DFT results

We ran r2SCAN+rVV10 on 74.6SnO<sub>2</sub>·8.1Ga<sub>2</sub>O<sub>3</sub>·11.9SiO<sub>2</sub>·5.4GeO<sub>2</sub> glass (remark: a learned potential made the glass) and found that its density is 5.880 g/cm^3, its Young's modulus of elasticity is 121 GPa, its average coordination number of the cations is 5.45, its average bond distance is 2.000 angstrom and its formation energy is -1.88 eV per atom.
We ran r²SCAN on amorphous Zr62Nb32Si6 oxide (remark: a learned potential made the glass) and found that its low-frequency dielectric constant is 21.7.
We ran r2SCAN+rVV10 on 63.9Al<sub>2</sub>O<sub>3</sub>·19.7ZrO<sub>2</sub>·16.4SiO<sub>2</sub> glass (remark: a learned potential made the glass) and found that its density is 3.383 g/cm^3, its Young's modulus of elasticity is 140 GPa, its average coordination number of the cations is 4.77, its average bond distance is 1.850 angstrom and its formation energy is -3.23 eV per atom.
We ran r2SCAN with HSE06's shift on Ge<sub>23</sub>Te<sub>40</sub>Se<sub>37</sub> glass (remark: a learned potential made the glass; this method failed a lab check: Tauc gap, between like materials) and found that its calculated Tauc-plot optical bandgap is 1.03 eV.
We ran r²SCAN on Si<sub>0.52</sub>Ca<sub>0.48</sub>O<sub>1.303</sub>N<sub>0.145</sub> glass (remark: a learned potential made the glass) and found that its low-frequency dielectric constant is 9.14.
When Ge<sub>18</sub>Sb<sub>6</sub>Se<sub>76</sub> glass is calculated with r2SCAN with HSE06's shift (remark: a learned potential made the glass; this method failed a lab check: Tauc gap, between like materials), the calculated Tauc-plot optical bandgap is 1.62 eV.
When amorphous As36Te40Se24 is calculated with r2SCAN+rVV10 (remark: a learned potential made the glass), the density is 5.056 g/cm^3, the Young's modulus of elasticity is 15.5 GPa, the average atomic coordination is 2.41, the average bond distance is 2.578 angstrom and the formation energy is 0.0618 eV per atom.
When 67.4HfO<sub>2</sub>·27.4SiO<sub>2</sub>·5.3Al<sub>2</sub>O<sub>3</sub> glass is calculated with r2SCAN+rVV10 (remark: a learned potential made the glass), the density is 7.045 g/cm^3, the Young's modulus of elasticity is 125 GPa, the average coordination number of the cations is 5.56, the average bond distance is 1.988 angstrom and the formation energy is -3.46 eV per atom.
When 68Al<sub>2</sub>O<sub>3</sub>·32Y<sub>2</sub>O<sub>3</sub> glass is calculated with r²SCAN (remark: a learned potential made the glass), the low-frequency dielectric constant is 11.7.
When Si<sub>54</sub>C<sub>13</sub>N<sub>33</sub> glass (2.894 g/cc) is calculated with r²SCAN (remark: a learned potential made the glass), the low-frequency dielectric constant is 13.5.
We ran r2SCAN with HSE06's shift on 42.9Ta<sub>2</sub>O<sub>5</sub>·30HfO<sub>2</sub>·27.1SiO<sub>2</sub> glass (remark: a learned potential made the glass) and found that its calculated Tauc-plot optical bandgap is 4.91 eV and its optical constant n at 633 nm is 1.955.
We ran r2SCAN+rVV10 on 44.9Al<sub>2</sub>O<sub>3</sub>·47.8SrO·7.2SiO<sub>2</sub> glass (remark: a learned potential made the glass) and found that its density is 3.539 g/cm^3, its Young's modulus of elasticity is 89.4 GPa, its average coordination number of the cations is 5.04, its average bond distance is 2.142 angstrom and its formation energy is -3.26 eV per atom.